Simulation summary

Crystal  Space group  System  Theory  Remark  Result  measured
KCuO2  Cmcm  (100) face, 8.9 Å film  r2SCAN  -  electron affinity χ 3.04 eV  -
tavorite-type HFeSO5  -  neutral oxygen vacancy (site 2 of 3), 32-atom cell  PBEsol  not the ground state; doubtful: the moment doesn't fit the electron count, so bands are partly filled on this k-mesh  near-Fermi-level density of states (DOS, window half-width ≈ 0.4 eV) 0.332 states/eV per atom; spin polarisation near the Fermi level -68.18 %; total magnetic moment per cell 19.59 μ_B; maximum local spin moment 3.898 μ_B  -
orthorhombic BeSiN2  Pna2_1  gallium substituting for beryllium, 1 in 8  evGW0@r²SCAN  -  calculated largest eigenvalue gap in the neighborhood of the Fermi level 3.808 eV; calculated ε(lowest unoccupied) − ε(highest occupied) 1.779 eV  -
TaW3Mo2N6  P3m1  neutral nitrogen vacancy (site 3 of 6), 48-atom cell  r2SCAN  -  average nearest-neighbor outward relaxation at the defect site -0.135 angstrom; maximum displacement of a host atom from its unrelaxed position 0.163 angstrom  -
KNbO3  R-3  (10-11) face, 9.1 Å film  MACE-MPA-0 (machine-learned potential)  -  surface energy γ 0.32 J m⁻²  -
Pd2ZnSi2  C2/m  -  LDA  -  calculated bandgap 0.00 eV  -
ZrNiGe  Pnma  (010) face, 7.7 Å film  r2SCAN  -  work function φ 4.26 eV  -
GeO2  C2/m  -  PBEsol  -  E_f -1.71 eV atom⁻¹  GeO2 (phase not stated): formation enthalpy = -580 kJ/mol (298 K)
SrNiGe2  P2/m  neutral Ni-on-Ge antisite (site 2 of 3), 32-atom cell  r2SCAN  -  near-Fermi-level density of states (DOS, window half-width ≈ 0.4 eV) 0.477 states/eV per atom  -
U2Co2Sn  P4/mbm  -  PBEsol  -  near-Fermi-level density of states (DOS, window half-width ≈ 0.2 eV) 1.799 states/eV per atom; spin polarisation near the Fermi level 55.17 %; maximum local spin moment 0.724 μ_B  -
Zr5NiPt2  P-4m2  -  r2SCAN  -  E_f -0.58 eV atom⁻¹  -
Zr4CuGa  P4/mcc  (101) surface, 8.1 Å film  PBEsol  -  near-Fermi-level density of states (DOS, window half-width ≈ 0.2 eV) 1.082 states/eV per atom  -
MgAg2GeO4  I-4  (100) face, 12.5 Å film  HSE06  -  calculated bandgap 1.75 eV  -
Ag3AsO4  P-43n  tantalum substituting for arsenic, 1 in 4  r2SCAN  -  energy of substitution -4.59 eV  -
TaVAl  Imma  neutral V-on-Ta antisite, 36-atom cell  HSE06  -  near-Fermi-level density of states (DOS, window half-width ≈ 0.4 eV) 0.573 states/eV per atom  -
Hf4N5  I4/m  neutral hafnium vacancy, 36-atom cell, N-rich  HSE06  doubtful: it includes the strain energy of another functional's geometry  E_form -0.09 eV  -
Al6PAsSb4  P1  neutral Al-on-P antisite, 48-atom cell, from the pure elements  PBEsol  doubtful  E_form 3.05 eV  -
Zr4NS  I4_1md  -  MACE-MPA-0 (machine-learned potential)  -  E_f -1.09 eV atom⁻¹  -
Ca2FeN2  C2/m  (001) face, 11.2 Å film  PBEsol  not the ground state  IP 1.68 eV  -
Rb4NiO4  C2/m  neutral rubidium vacancy (4-fold site), 36-atom cell, from the pure elements  PBEsol  -  E_form 1.87 eV  -
PtPdNi2Si4  Pm  -  MACE-MPA-0 (machine-learned potential)  -  mean atomic volume 13.5 A^3/atom  -
CdHg3ZnSe5  Imm2  chlorine substituting for selenium (site 4 of 5), 1 in 15  HSE06  doubtful: it includes the strain energy of another functional's geometry  energy of substitution 0.24 eV  -
HfRuPdGa  I-4m2  -  optB88-vdW  -  near-Fermi-level density of states (DOS, window half-width ≈ 0.2 eV) 0.274 states/eV per atom; average electron speed at the Fermi level 6.811 10⁵ m/s  -
Mn2AuN  R-3m  -  PET-OMat-S (machine-learned potential)  without LO-TO splitting  top zone-centre optical mode 476 cm-1  -
Ta2NbWS8  P3m1  -  r²SCAN+rVV10  -  lattice parameter a 3.289 angstrom; unit-cell parameter c 24.74 angstrom  -
K2SnBr4  C2/m  -  N12  doubtful: it includes the strain energy of another functional's geometry  E_f -1.29 eV atom⁻¹  -
ZrSHBr  -  neutral sulfur-on-bromine antisite defect in a sheet, 48-atom cell, from the pure elements  PBEsol  -  E_form 1.06 eV  -
double perovskite LiLa2MoO6  -  neutral oxygen vacancy (site 3 of 3), 40-atom cell, from the pure elements  PBEsol  -  E_form 5.40 eV  -
Cu3InO6  C2/m  mercury substituting for copper (4-fold site), 1 in 9  HSE06  -  near-Fermi-level density of states (DOS, window half-width ≈ 0.4 eV) 0.073 states/eV per atom; spin polarisation near the Fermi level -99.95 %; total magnetic moment per cell 11 μ_B; maximum local spin moment 1.065 μ_B  -
Ba4SbBr5  C2/m  (110) face, 19.0 Å film  SCAN+rVV10  doubtful: it includes the strain energy of another functional's geometry  surface energy γ 0.40 J m⁻²  -
tetra-auricupride (AuCu)  -  -  vdW-DF2  -  near-Fermi-level density of states (DOS, window half-width ≈ 0.4 eV) 0.289 states/eV per atom  -
Ta2V2C3  P-1  niobium substituting for tantalum, 1 in 10  PBEsol  -  near-Fermi-level density of states (DOS, window half-width ≈ 0.4 eV) 0.485 states/eV per atom  -